Computed values

With r2SCAN, we obtain for NaRh6As4 (P-6m2) a magnetic moment of 0.00 μB/atom. With anisotropic Eliashberg theory in r2SCAN, we obtain for Ca5Cu2 (C2/c) an anisotropic Eliashberg Tc with the r2SCAN functional (incl. SOC correction, if any) of 0.0 K.